Calculated properties

Crystal  System  Method  Remark  Result
ligand redistribution RhCl3(g) + SiH2Cl2(g) → RhHCl2(g) + SiHCl3(g)  -  PBE0-D3(BJ)//ωB97X-D3(BJ)  not checked against measurements; DFT didn't confirm the whole path; a ground state's spin is unsure; part of the path wasn't followed, so the barrier may be higher  transition-state enthalpy at 298 K (relative to the separated reactants, triplet path) -51.6 kJ/mol
ligand redistribution IrCl(CO)3(g) + SiH(CH3)3(g) → IrH(CO)3(g) + SiCl(CH3)3(g)  -  r2SCAN-D4//ωB97X-D3(BJ)  not checked against measurements  transition-state enthalpy at 298 K (relative to the separated reactants, singlet path, step 1 of 2) 16.6 kJ/mol
the gas-phase ligand exchange B(CH2CH3)(CH3)2 + Zn(C2H5)2 → B(CH2CH3)2(CH3) + Zn(C2H5)(CH3)  -  ωB97M-V//ωB97X-D3(BJ)  not checked against measurements  transition-state enthalpy at 298 K (relative to the separated reactants, singlet path, step 2 of 2) 6.2 kJ/mol
gas-phase ligand exchange Co(EtCp)2 + AlH3 → CoH(EtCp) + AlH2(EtCp)  -  PW6B95-D3(BJ)//ωB97X-D3(BJ)  not checked against measurements  transition-state enthalpy at 298 K (relative to the separated reactants, doublet path, step 1 of 2) 15.8 kJ/mol
gas-phase ligand exchange Ti(CH3)2Cp2 + AlH3 → TiH(CH3)2Cp + AlH2Cp  -  PW6B95-D3(BJ)//ωB97X-D3(BJ)  not checked against measurements  transition-state enthalpy at 298 K (relative to the separated reactants, singlet path, step 1 of 2) 21.7 kJ/mol
IrCl3 + N2H4 → Ir(NH2NH)Cl2 + HCl (gas-phase protonolysis)  -  PBE0-D3(BJ)//ωB97X-D3(BJ)  the same calculation in ωB97M-V missed its lab check on activation energies; strong spin-orbit coupling is left out  transition-state enthalpy at 298 K (relative to the separated reactants, triplet path, step 2 of 2) -81.0 kJ/mol
reaction of Cu(acac)2 with SiH2I2 in the gas phase to give Cu(acac)I and SiH2IOC(CH3)(CHC(CH3)(O))  acac: acetylacetonate  PBE0-D3(BJ)//ωB97X-D3(BJ)  not checked against measurements; part of the path wasn't followed, so the barrier may be higher  transition-state enthalpy at 298 K (relative to the separated reactants, doublet path) 28.3 kJ/mol
ligand redistribution RuH2Cl2(g) + SiH4(g) → RuH3Cl(g) + SiH3Cl(g)  -  PW6B95-D3(BJ)//ωB97X-D3(BJ)  not checked against measurements; DFT didn't confirm the whole path  transition-state enthalpy at 298 K (relative to the separated reactants, singlet path, step 2 of 2) 17.6 kJ/mol
ligand redistribution SiH(CH3)3(g) + SiCl(CH3)3(g) → SiHCl(CH3)2(g) + Si(CH3)4(g)  -  r2SCAN-D4//ωB97X-D3(BJ)  not checked against measurements  transition-state enthalpy at 298 K (relative to the separated reactants, singlet path, step 1 of 2) 217.3 kJ/mol
gas-phase oxygen transfer Ir(EtCp)(CO) + N2O → IrO(EtCp)(CO) + N2  -  PW6B95-D3(BJ)//ωB97X-D3(BJ)  the same calculation in ωB97M-V missed its lab check on activation energies; strong spin-orbit coupling is left out; a far lower saddle may exist  transition-state enthalpy at 298 K (relative to the separated reactants, singlet path, step 2 of 2) -22.0 kJ/mol
W(NH2)2Cl4 + NH3 → W(NH2)3Cl3 + HCl (gas-phase protonolysis)  -  CCSD(T)//ωB97X-D3(BJ)  the same calculation in ωB97M-V missed its lab check on activation energies; its basis overbinds saddles with such heavy atoms, so the barrier is probably too low  transition-state enthalpy at 298 K (relative to the separated reactants, singlet path, step 2 of 2) 9.9 kJ/mol
gas-phase ligand exchange Ru(EtCp)(dmpd) + AlCl3 → Ru(dmpd)Cl + Al(EtCp)Cl2  dmpd: 2,4-dimethylpentadienyl  ωB97M-V//ωB97X-D3(BJ)  not checked against measurements; a lower saddle may exist  transition-state enthalpy at 298 K (relative to the separated reactants, singlet path, step 1 of 2) 37.9 kJ/mol
vapor-phase oxidative addition (OA) step Rh(CH2CHCH2)(CO)2 + GeH4 → RhH(CH2CHCH2)(GeH3)(CO)2  -  r2SCAN-D4//ωB97X-D3(BJ)  the same calculation in ωB97M-V missed its lab check on activation energies; part of the path wasn't followed, so the barrier may be higher  transition-state enthalpy at 298 K (relative to the separated reactants, singlet path) 1.2 kJ/mol
gas-phase protolysis Sc(acac)3 + HI → Sc(acac)2I + Hacac  Hacac: acetylacetone (enol), acac: acetylacetonate  ωB97M-V//ωB97X-D3(BJ)  this method missed its lab check on activation energies  transition-state enthalpy at 298 K (relative to the separated reactants, singlet path, step 2 of 2) -2.7 kJ/mol
the gas-phase ligand exchange Mo(CH3)Cl4 + Al(CH3)3 → Mo(CH3)2Cl3 + Al(CH3)2Cl  -  r2SCAN-D4//ωB97X-D3(BJ)  not checked against measurements  transition-state enthalpy at 298 K (relative to the separated reactants, doublet path, step 2 of 2) -63.3 kJ/mol
gas-phase reaction Ir(acac)(cod) + SiH2Cl2 = Ir(SiHCl2)(cod) + acacH  Hacac: acetylacetone (enol), acac: acetylacetonate, cod: 1,5-cyclooctadiene  PW6B95-D3(BJ)//ωB97X-D3(BJ)  not checked against measurements  transition-state enthalpy at 298 K (relative to the separated reactants, singlet path, step 2 of 2) 38.0 kJ/mol
gas-phase ligand exchange MoO2(acac)2 + BH3 → MoH(O)2(acac) + BH2OC(CH3)(CHC(CH3)(O))  acac: acetylacetonate  PW6B95-D3(BJ)//ωB97X-D3(BJ) (ωB97X-V for some structures)  not checked against measurements  transition-state enthalpy at 298 K (relative to the separated reactants, singlet path, step 1 of 2) -28.5 kJ/mol
ligand redistribution PtHCl(CO)2(g) + SiH4(g) → PtH2(CO)2(g) + SiH3Cl(g)  -  r2SCAN-D4//ωB97X-D3(BJ)  not checked against measurements  transition-state enthalpy at 298 K (relative to the separated reactants, singlet path, step 2 of 2) 76.3 kJ/mol
gas-phase ligand exchange MoCp2Cl2 + SiH3N(CH3)2 → Mo(N(CH3)2)Cp2Cl + SiH3Cl  -  PW6B95-D3(BJ)//ωB97X-D3(BJ)  not checked against measurements; part of the path wasn't followed, so the barrier may be higher  transition-state enthalpy at 298 K (relative to the separated reactants, singlet path, step 2 of 2) 89.9 kJ/mol
the gas-phase ligand exchange Sc(acac)3 + BH3 → ScH(acac)2 + BH2OC(CH3)(CHC(CH3)(O))  acac: acetylacetonate  PW6B95-D3(BJ)//ωB97X-D3(BJ)  not checked against measurements  transition-state enthalpy at 298 K (relative to the separated reactants, singlet path, step 2 of 2) 90.0 kJ/mol
gas-phase ligand exchange CoCl2 + Al(N(CH3)2)3 → Co(N(CH3)2)Cl + Al(N(CH3)2)2Cl  -  PW6B95-D3(BJ)//ωB97X-D3(BJ)  not checked against measurements; the saddle lies below the separated products; part of the path wasn't followed, so the barrier may be higher  transition-state enthalpy at 298 K (relative to the separated reactants, quartet path) -100.8 kJ/mol
gas-phase reaction Hf(CH3O)(MeCp)2(CH3) + HOSiH2OSiH2OH → Hf(OSiH2OSiH2OH)(CH3O)(MeCp)(CH3) + MeCpH  path: direct proton transfer from the second OH; second reactant: a molecular model of a pair of neighbouring silanols; surface modeled: silica; MeCpH: 1-methylcyclopentadiene  ωB97M-V//ωB97X-D3(BJ)  not checked against measurements; part of the path wasn't followed, so the barrier may be higher  transition-state enthalpy at 298 K (relative to the separated reactants, singlet path, step 2 of 2) 13.7 kJ/mol
gas-phase ligand exchange Ir(EtCp)(CO)2 + AlCl3 → IrCl(CO)2 + Al(EtCp)Cl2  -  ωB97M-V//ωB97X-D3(BJ)  not checked against measurements  transition-state enthalpy at 298 K (relative to the separated reactants, singlet path, step 2 of 2) 26.4 kJ/mol
ligand redistribution WBr5(g) + BCl3(g) → WBr4Cl(g) + BBrCl2(g)  -  ωB97M-V//ωB97X-D3(BJ)  not checked against measurements; strong spin-orbit coupling is left out  transition-state enthalpy at 298 K (relative to the separated reactants, doublet path, step 1 of 2) 5.7 kJ/mol